DFT results

1. CuIn2SeS3 (P1): r2SCAN log moment slope with log volume 1.59, hydrostatic bulk modulus 36.5 GPa
2. K2LiMnBr5 (Cmc2_1): r²SCAN+U+rVV10 shifted to the HSE06 gap refractive index at 589 nm (along a) 1.77, refractive index at 589 nm (along b) 1.77, refractive index at 589 nm (along c) 1.78
3. Ba2NiPt3Sb4 (P-4m2): r2SCAN colour CIELAB (L*) 72, colour CIELAB (a*) 4, colour CIELAB (b*) 6, colour CIELAB (C*) 7
4. K3BiPu3Se8 (R-3m): r²SCAN+rVV10 volume 31.2 Å³/atom